DFT results

bare TiN(100) slab, reaction [C2H5S]* + Ru(EtCp)2 → EtCp* + [C2H5S]Ru(EtCp) (Ru(EtCp)2 = bis(ethylcyclopentadienyl)ruthenium) at a full inhibitor layer of diethyl sulfide (bound by Et2S → C2H5S* + C2H5*; 2.2 per nm²), less one molecule per cell,, surface cell area 1.78 nm², p = 10 Pa / transition-state theory on r2SCAN+rVV10 (remark: not checked against measurements; no saddle was found; the products lie above the transition state; with estimated vibrations) / log10(r$_{net}$ / s⁻¹) per site at 150 °C, competing reactions neglected -24.7 / log10(r$_{net}$ / s⁻¹) per site at 250 °C, competing reactions neglected -19.3 / log10(r$_{net}$ / s⁻¹) per site at 350 °C, competing reactions neglected -15.6
amorphous HfO2 with 6.7 OH per nm², trichloro(cyclopentadienyl)hafnium adsorbed on a full inhibitor layer of butanethiol (bound by BuSH + OH* → C4H9S* + H2O; 3.3 per nm²), 1.19 nm² cell / rev-vdW-DF2//r2SCAN+rVV10 (remark: not checked against measurements; includes a rearrangement of the surface; one patch of a glass that a learned potential made) / molecular adsorption energy, E(surface + molecule) − E(surface) − E(molecule) -1.14 eV
a-Al$_{2}$O$_{3}$ with an OH site density of 7.2 sites/nm², reaction MoCl5 → MoCl4* + Cl* at a full inhibitor layer of phenylphosphonic acid (bound by PhPO3H2 + OH* → PC6H6O3* + H2O; 3.6 per nm²), surface cell area 1.11 nm², p = 10 Pa / transition-state theory on HSE06-D3(BJ)//r2SCAN+rVV10 (remark: not checked against measurements; a higher saddle may lie on the way; an unconfirmed saddle; one patch of a glass that a learned potential made; the product can fall back, so it assumes a further step that takes 1 s; the slab has a lower form; with estimated vibrations) / log10(r$_{net}$ / s⁻¹) per site at 250 °C, competing reactions neglected -22.4 / log10(r$_{net}$ / s⁻¹) per site at 400 °C, competing reactions neglected -20.5 / log10(r$_{net}$ / s⁻¹) per site at 550 °C, competing reactions neglected -19.2
amorphous Si$_{3}$N$_{4}$ with 4.3×10¹⁴ cm⁻² NH$_{2}$ and 4.3×10¹⁴ cm⁻² NH, reaction C8H18O3P* + H* → C8H18 + HO3P* at a full inhibitor layer of octylphosphonic acid (bound by OctPO3H2 + NH2* → PC8H18O3* + NH3; 4.3 per nm²), in-plane cell area 1.16 nm² / transition-state theory on ωB97M-V//r2SCAN+rVV10 (remark: r2SCAN+rVV10 missed its lab check on layers' densities and losses; its edge-sharing tetrahedra may be unusually reactive; one patch of a glass that a learned potential made; other bonds change too; the slab has a lower form) / log10(r$_{net}$ / s⁻¹) per site at 150 °C, competing reactions neglected -20.7 / log10(r$_{net}$ / s⁻¹) per site at 250 °C, competing reactions neglected -14.1 / log10(r$_{net}$ / s⁻¹) per site at 350 °C, competing reactions neglected -9.7 / log10(r$_{net}$ / s⁻¹) per site at 450 °C, competing reactions neglected -6.4
bare Ru(0001), reaction [C3H5O]* + Ru(tmm)(CO)3 → [C3H5O]Ru(tmm)(CO)2* + CO (Ru(tmm)(CO)3 = tricarbonyl(trimethylenemethane)ruthenium) at a full inhibitor layer of acetone (bound by acetone → C3H5O* + ½ H2; 4.4 per nm²), less one molecule per cell,, 1.57 nm² cell / optB88-vdW//r2SCAN+rVV10 (remark: not checked against measurements; a product has no bond to the surface, and might desorb) / reaction energy to the adsorbed products, relative to the separated reactants -0.48 eV / E(separated products) − E(separated reactants) 1.09 eV
non-crystalline RuO$_{2}$ skin on Ru(0001) carrying 3.8 OH groups per nm² (native oxide of ruthenium, modelled), bis(cyclopentadienyl)ruthenium adsorbed, surface cell area 1.57 nm², p = 10 Pa / transition-state theory on optB88-vdW//r2SCAN+rVV10 (remark: not checked against measurements; its electronic state is in doubt; one patch of a glass that a learned potential made) / log10 of the equilibrium fractional coverage by the intact molecule at 250 °C, ignoring reactions -2.8
Mo(110), with half a layer of O in threefold hollows (2×1), HfCl4 adsorbed on a full inhibitor layer of aniline (bound by aniline → C6H6N* + ½ H2; 3.9 per nm²), less one molecule per cell,, 1.82 nm² cell / transition-state theory on r2SCAN+rVV10 (remark: not checked against measurements; it binds more strongly between the inhibitors; rates may be too high at low temperature; with estimated vibrations) / Arrhenius activation energy of molecular desorption at 250 °C 0.56 eV / log10 of the prefactor of molecular desorption in s⁻¹ at 250 °C 16.5 / lg(k$_{des}$/s⁻¹), molecular desorption, T = 150 °C 9.8 / lg(k$_{des}$/s⁻¹), molecular desorption, T = 250 °C 11.1 / lg(k$_{des}$/s⁻¹), molecular desorption, T = 350 °C 11.9
a-SiO$_{2}$ with an OH site density of 4.1 sites/nm², MoCl5 adsorbed on a full inhibitor layer of (dimethylamino)dimethyl(octyl)silane (bound by SiMe2(nOct)(NMe2) + H* → SiC10H23* + C2H7N; 2.8 per nm²), less one molecule per cell,, in-plane cell area 1.45 nm² / transition-state theory on r2SCAN+rVV10 (remark: not checked against measurements; a better pose may have been missed; one patch of a glass that a learned potential made; the reference layer relaxed to a lower form; the slab has a lower form; with estimated vibrations) / Arrhenius activation energy of molecular desorption at 400 °C 0.52 eV / log10 of the prefactor of molecular desorption in s⁻¹ at 400 °C 16.5 / lg(k$_{des}$/s⁻¹), molecular desorption, T = 250 °C 11.5 / lg(k$_{des}$/s⁻¹), molecular desorption, T = 400 °C 12.7
clean Cu(111) surface, reaction C4H9S* → C4H8S + H* at a full inhibitor layer of diethyl sulfide (bound by Et2S → C4H9S* + ½ H2; 2.7 per nm²), in-plane cell area 1.48 nm² / r2SCAN+rVV10 / Bader charge of the reacting S atom at the transition state 0.03 e / Bader charge of the reacting H atom at the transition state -0.15 e
2×1-reconstructed Si(100) with both atoms of each dimer terminated by one Cl apiece, bis(ethylbenzene)molybdenum adsorbed, in-plane cell area 1.18 nm² / transition-state theory on rev-vdW-DF2//r2SCAN+rVV10 (remark: not checked against measurements; a structure isn't fully relaxed; an electron probably moves on adsorption) / Arrhenius activation energy of molecular desorption at 250 °C 0.93 eV / lg(k$_{des}$/s⁻¹), molecular desorption, T = 150 °C 7.0 / lg(k$_{des}$/s⁻¹), molecular desorption, T = 250 °C 9.2 / lg(k$_{des}$/s⁻¹), molecular desorption, T = 350 °C 10.6 / lg(k$_{des}$/s⁻¹), molecular desorption, T = 450 °C 11.6
model native oxide of W: a-WO$_{3}$, 4.1 OH nm⁻², HfCl4 adsorbed on a full inhibitor layer of 3-hexyne (bound by hexyne + H* → C6H11*; 2.7 per nm²), in-plane cell area 1.46 nm² / transition-state theory on optB88-vdW//r2SCAN+rVV10 (remark: not checked against measurements; one patch of a glass that a learned potential made; with estimated vibrations) / Arrhenius activation energy of molecular desorption at 250 °C 0.64 eV / lg(k$_{des}$/s⁻¹), molecular desorption, T = 150 °C 10.2 / lg(k$_{des}$/s⁻¹), molecular desorption, T = 250 °C 11.6 / lg(k$_{des}$/s⁻¹), molecular desorption, T = 350 °C 12.6
clean W(110) surface, reaction WOCl4 → WOCl4* (between the inhibitors) at a full inhibitor layer of butanethiol (bound by BuSH → C4H9S* + ½ H2; 6.1 per nm²), less one molecule per cell,, in-plane cell area 1.48 nm² / optB88-vdW//r2SCAN+rVV10 (remark: not checked against measurements; a lower path may exist; its electronic state is in doubt; the adsorbed precursor is ionized, so this holds only at about one per cell; the inhibitors move aside, over an unknown barrier; the reference layer relaxed to a lower form; the top may be a constrained point on the way into the layer) / E$_{TS}$ − E$_{IS}$, with the adsorbed state as initial state (IS) 0.25 eV